Simulation summary

[r²SCAN] Ta substituting for Al at the Σ5 (310)[001] symmetric tilt grain boundary in CsCl-type RuAl, substituting on the most open Al site, one solute atom per 0.84 nm² (remark: not checked against measurements): bulk-to-segregation-site energy difference for the solute, substitutional in bulk RuAl as reference (negative = exothermic segregation) = 0.74 eV